Ag₂PdSn (P6̄m2), Pd-site Cd (Cd_Pd), 1-in-9 replacement / DFT-PBEsol / substitution energy E_sub: -0.85 eV
Ni₂Si (dinickel silicide) (Pmmn), neutral antisite Si on the Ni sublattice (Si_Ni) (13-fold site), supercell size: 36 atoms, chemical potential limit: Si-rich / DFT-PBEsol / ΔEf: 0.65 eV
Rb₃MnH₅ (I4/mcm), neutral vacancy on the Mn sublattice (V_Mn), 36-atom supercell, referenced to the pure elements / r2SCAN+rVV10 (remark: not the ground state; doubtful: it includes the strain energy of another functional's geometry) / ΔEf: 1.27 eV
Hf₄Ir₃Cu (I4/mmm) / DFT-r2SCAN / enthalpy of formation: -0.81 eV/atom
Ca2Rh4Sn3Sb (P-4m2) / DFT-PBEsol / density of electronic states g(E) within roughly 0.4 eV on either side of the Fermi level: 0.508 states/eV per atom
Rb2MgCdF6 (P4/mmm), neutral Rb vacancy, 40-atom cell / B3LYP (remark: doubtful) / total spin moment ms of the cell: 1 μ_B
Ba4Cu4TeSSe4 (P-1) / DFT-PBEsol (remark: doubtful: it relaxed to a cell whose proportions differ from the given one's by over 8%) / V/N: 24.9 Å³ per atom
Ta₂W₃S₅Se₅ (Cm), neutral vacancy on the S sublattice (V_S) (site 2 of 5), simulation box of 30 atoms / r2SCAN+D3(BJ)-ATM / density of electronic states g(E) within roughly 0.4 eV on either side of the Fermi level: 0.292 states/eV per atom
CaIrGaSn (Cmc2₁), Sn-site Bi (Bi_Sn), 1-in-8 replacement / r2SCAN+SOC / density of electronic states g(E) within roughly 0.4 eV on either side of the Fermi level: 0.418 states/eV per atom
NbW₂Mo₄(100) slab (I4mm), t_film = 7.9 Å / DFT-r2SCAN / E_vac − EF: 3.97 eV
InGaAl₄P₆ (P1) / DFT-PBEsol / empirical-model Hv: 6.670 GPa / longitudinal wave velocity of the polycrystalline aggregate: 6.727 km s⁻¹ / polycrystalline shear wave velocity: 3.756 km s⁻¹ / ΘD (elastic): 450.2 K
Pd₂Zn₅(100) slab (P4/mbm), t_film = 13.1 Å / DFT-r2SCAN / density of electronic states g(E) within roughly 0.2 eV on either side of the Fermi level: 0.354 states/eV per atom